DFT results

When F$_{6}$LiMnTl$_{2}$ (I4/mmm, #139) is calculated with r2SCAN with spin–orbit coupling, the magnetic anisotropy constant is 0.79 MJ/m³, the magnetic anisotropy energy is 0.70 meV per magnetic atom, the magnetic anisotropy field is 6.0 T, the magnetic hardness parameter is 3.02, the bound on the energy product is 22 kJ/m³ and the spin magnetisation is 0.33 T.